{"compound": "amorphous HfO2 surface with an OH density of 6.7 nm⁻²", "system": "reaction MoO2Cl2 → MoO2Cl* + Cl* at a full inhibitor layer of bis(dimethylamino)dimethylsilane (bound by SiMe2(NMe2)2 + H* → SiC4H12N* + C2H7N; 1.7 per nm²), less one molecule per cell,, 1.19 nm² cell", "method": "HSE06-D3(BJ)//r2SCAN+rVV10", "remark": "not checked against measurements; in the adsorbed product the ligand only bridges to the surface; one patch of a glass that a learned potential made", "reaction energy from the separated reactants to the adsorbed products [eV]": -1.54}